An In vacancy (VIn) in InLi4AsO6 [C2, #5] was studied in r2SCAN with HSE06 band edges (remark: further charges may be stable), where its unpaired electron count at charge +2 equals 1, its unpaired electron count at charge +1 equals 0.00, its unpaired electron count at charge -2 equals 1 and its unpaired electron count at charge -3 equals 0.00.
A Zn-on-S antisite defect (ZnS) in ZnAgPS4 [Pna21, #33] (Wyckoff position 4a (0.11, 0.75, 0.33)) was studied in r2SCAN with HSE06 band edges, where its unpaired electron count at charge +2 equals 0.00, its unpaired electron count at charge +1 equals 1, its unpaired electron count at charge 0 equals 0.00, its unpaired electron count at charge -2 equals 0.00 and its unpaired electron count at charge -4 equals 0.00.
N on O's site in CaSeO4 [I41/a] was studied in r2SCAN with HSE06 band edges (remark: further charges may be stable), where its unpaired electron count at charge +3 equals 0.00, its unpaired electron count at charge +2 equals 1, its unpaired electron count at charge +1 equals 0.00, its unpaired electron count at charge 0 equals 1 and its unpaired electron count at charge -1 equals 0.00.
O incorporated on the Br sublattice (OBr) in ordered Cs0.4Rb0.6Br [C2/m, #12] (lattice site 4i, frac. coords [0.21, 0, 0.3]) was studied in r2SCAN+rVV10 with HSE06 band edges, where its unpaired electron count at charge +2 equals 1, its unpaired electron count at charge +1 equals 0.00, its unpaired electron count at charge 0 equals 1 and its unpaired electron count at charge -1 equals 0.00.
Within r2SCAN with HSE06 band edges, a F interstitial (F_i) in CaBa2F6 [Immm, #71] is found to have an unpaired electron count at charge +1 of 0.00, an unpaired electron count at charge 0 of 1 and an unpaired electron count at charge -1 of 0.00.
A Pt-on-Bi antisite defect (PtBi) in lisiguangite (PtCuBiS3) was studied in r2SCAN with HSE06 band edges (remark: further charges may be stable), where its unpaired electron count at charge 0 equals 1 and its unpaired electron count at charge -1 equals 0.00.
N on O's site in SrZn2O3 [Immm] (site 4j at 0.5 0 0.2) was studied in r2SCAN with HSE06 band edges, where its unpaired electron count at charge +3 equals 2, its unpaired electron count at charge +1 equals 2, its unpaired electron count at charge 0 equals 1 and its unpaired electron count at charge -1 equals 0.00.
A Si vacancy (VSi) in chalcopyrite ZnSiSb2 was studied in r2SCAN+rVV10 with HSE06 band edges (remark: further charges may be stable), where its unpaired electron count at charge 0 equals 0.00 and its unpaired electron count at charge -3 equals 1.
Within r2SCAN with HSE06 band edges, O vacancy in Mg2GeO4 [Fd-3m] (remark: further charges may be stable) is found to have an unpaired electron count at charge +2 of 0.00, an unpaired electron count at charge +1 of 1 and an unpaired electron count at charge 0 of 0.00.
P incorporated on the Si sublattice (PSi) in wurtzite-stannite CdCu2SiSe4 was studied in r2SCAN with HSE06 band edges, where its unpaired electron count at charge +1 equals 0.00, its unpaired electron count at charge 0 equals 1 and its unpaired electron count at charge -1 equals 0.00.
Within r2SCAN+rVV10 with HSE06 band edges, an Al vacancy (VAl) in ordered In0.25Al0.75Sb [P-43m, #215] (remark: further charges may be stable) is found to have an unpaired electron count at charge +1 of 0.00, an unpaired electron count at charge -1 of 2, an unpaired electron count at charge -2 of 1 and an unpaired electron count at charge -3 of 0.00.
A H vacancy (VH) in C8H6Cl2O4 [Pnma, #62] (Wyckoff 8d, x = 0.05, y = 0.53, z = 0.73) was studied in r2SCAN+rVV10 with HSE06 band edges (remark: further charges may be stable), where its unpaired electron count at charge 0 equals 1.